Computed values

crystal, symmetry, functional, result, measured
Ag2ZnGeSeS3, Cm, r2SCAN+rVV10, "lightest principal electron mass 0.15 m_0; heaviest principal electron mass 0.22 m_0; energy of the next band above the CBM at the same k-point, relative to the CBM 1.95 eV; smallest splitting between the lowest and next conduction bands near the conduction band minimum 1.84 eV; absolute CBM offset between spin channels 0.00 eV; smallest principal effective mass of holes 0.37 m_0", -
yttrium sesquiselenide, "Fddd, no. 70", "a calculation of effective masses (r2SCAN on HSE06's structure, without spin-orbit coupling)", "lightest principal electron mass 0.35 m_0; heaviest principal electron mass 0.55 m_0; conduction-band density of states effective mass 0.92 m_0; energy of the next band above the CBM at the same k-point, relative to the CBM 0.00 eV; smallest splitting between the lowest and next conduction bands near the conduction band minimum 0.00 eV; absolute CBM offset between spin channels 0.00 eV", -
ZnMgO2, "P3m1, no. 156", "a calculation of effective masses (r2SCAN on HSE06's structure, without spin-orbit coupling)", lightest principal electron mass 0.29 m_0; heaviest principal electron mass 0.31 m_0; conduction-band density of states effective mass 0.29 m_0; absolute CBM offset between spin channels 0.00 eV; average hole effective mass 1.90 m_0; smallest principal effective mass of holes 1.30 m_0, -
IrSc3O6, "R-3, no. 148", r²SCAN, "lightest principal electron mass 3.43 m_0; heaviest principal electron mass 5.07 m_0; energy of the next band above the CBM at the same k-point, relative to the CBM 0.34 eV; smallest splitting between the lowest and next conduction bands near the conduction band minimum 0.00 eV; absolute CBM offset between spin channels 0.00 eV; smallest principal effective mass of holes 3.44 m_0", -
Ta7Rh8Sr16SbO48, "I4/m, no. 87", r²SCAN, "lightest principal electron mass 0.61 m_0; heaviest principal electron mass 0.70 m_0; energy of the next band above the CBM at the same k-point, relative to the CBM 0.43 eV; smallest splitting between the lowest and next conduction bands near the conduction band minimum 0.33 eV; absolute CBM offset between spin channels 0.00 eV; smallest principal effective mass of holes 1.64 m_0", -
InCu2BS4, "I-4, no. 82", r²SCAN, "lightest principal electron mass 0.24 m_0; heaviest principal electron mass 0.27 m_0; energy of the next band above the CBM at the same k-point, relative to the CBM 0.85 eV; smallest splitting between the lowest and next conduction bands near the conduction band minimum 0.77 eV; absolute CBM offset between spin channels 0.00 eV; smallest principal effective mass of holes 1.35 m_0", -
HgTl2SiSe4, "I-42m, no. 121", r2SCAN+rVV10, "lightest principal electron mass 0.34 m_0; heaviest principal electron mass 0.69 m_0; energy of the next band above the CBM at the same k-point, relative to the CBM 1.39 eV; smallest splitting between the lowest and next conduction bands near the conduction band minimum 1.16 eV; absolute CBM offset between spin channels 0.00 eV; smallest principal effective mass of holes 0.53 m_0", -
SnTiO4, "Cmmm, no. 65", "a calculation of effective masses (r2SCAN on HSE06's structure, without spin-orbit coupling)", "lightest principal electron mass 0.68 m_0; heaviest principal electron mass 0.95 m_0; conduction-band density of states effective mass 0.76 m_0; energy of the next band above the CBM at the same k-point, relative to the CBM 1.15 eV; smallest splitting between the lowest and next conduction bands near the conduction band minimum 1.00 eV; absolute CBM offset between spin channels 0.00 eV", -
GaScO3, "C2/m, no. 12", r²SCAN, "lightest principal electron mass 0.42 m_0; heaviest principal electron mass 0.62 m_0; energy of the next band above the CBM at the same k-point, relative to the CBM 0.55 eV; smallest splitting between the lowest and next conduction bands near the conduction band minimum 0.47 eV; absolute CBM offset between spin channels 0.00 eV; smallest principal effective mass of holes 1.44 m_0", -
rock-salt nickel monoxide, -, r2SCAN+U, "lightest principal electron mass 1.17 m_0; heaviest principal electron mass 1.17 m_0; energy of the next band above the CBM at the same k-point, relative to the CBM 0.87 eV; smallest splitting between the lowest and next conduction bands near the conduction band minimum 0.67 eV; absolute CBM offset between spin channels 0.00 eV; smallest principal effective mass of holes 1.10 m_0", hole mass = 6 m_e (rocksalt)
Zn2CdTe3, "Cc, no. 9", r2SCAN+rVV10, "lightest principal electron mass 0.11 m_0; heaviest principal electron mass 0.11 m_0; energy of the next band above the CBM at the same k-point, relative to the CBM 0.60 eV; smallest splitting between the lowest and next conduction bands near the conduction band minimum 0.52 eV; absolute CBM offset between spin channels 0.00 eV; smallest principal effective mass of holes 0.46 m_0", -
IrSbS, Pca21, "a calculation of effective masses (r2SCAN on HSE06's structure, without spin-orbit coupling)", "lightest principal electron mass 0.64 m_0; heaviest principal electron mass 0.74 m_0; conduction-band density of states effective mass 0.66 m_0; energy of the next band above the CBM at the same k-point, relative to the CBM 0.64 eV; smallest splitting between the lowest and next conduction bands near the conduction band minimum 0.54 eV; absolute CBM offset between spin channels 0.00 eV", -
BeCN2, "I-4m2, no. 119", r²SCAN, "lightest principal electron mass 0.36 m_0; heaviest principal electron mass 1.67 m_0; energy of the next band above the CBM at the same k-point, relative to the CBM 2.43 eV; smallest splitting between the lowest and next conduction bands near the conduction band minimum 1.94 eV; absolute CBM offset between spin channels 0.00 eV; smallest principal effective mass of holes 0.46 m_0", -